crystal & space group & theory & static dielectric constant κ & measured \\
\hline
AcTlSe$_2$ & #141 & DFT-r2SCAN & 21 & - \\
Na2H(OH) & R3m & DFT-r2SCAN & 6 & - \\
Ga$_2$O$_3$ & #9 & DFT-r2SCAN & 14 & Ga2O3 (β, monoclinic, C2/m): static permittivity = 10 \\
Bi$_2$SrO$_4$ & #166 & r²SCAN+rVV10 & 10 & - \\
HfNF & #166 & r²SCAN+rVV10 & 20 & - \\
K2NbSbO6 & I4/mmm & DFT-r2SCAN & 32 & - \\
TlBi(IO3)4 & Cc & r²SCAN+rVV10 & 23 & - \\
AcCaLiN$_2$ & #156 & r²SCAN+rVV10 & 25 & - \\